Calculated properties

Compound, System, Theory, Remark, Cross section at the 1st of 4 maxima in the O K-edge NEXAFS spectrum [Mb], "σ_peak (O K-edge, 2nd of 4 peaks) [Mb]", Oxygen K-edge X-ray absorption cross section at peak 3 of 4 [Mb], Photoabsorption cross-section σ at O K-edge peak 4 of 4 [Mb]
low-density a-InGaZnO4 model with ρ = 4.75 g·cm⁻³, "O atom (neighbours Ga at 2.03 Å (which has 5 O), In at 2.09 Å (5 O), In at 2.16 Å (4 O), Zn at 2.21 Å (4 O)), defect-free, melt-quenched sample 1, broadened by 1 eV, energy scale aligned to the experimental peak of ZnO", r2SCAN with a full core hole, not checked against measurements; a learned potential made the glass, 1.02, 0.96, 0.70, 0.38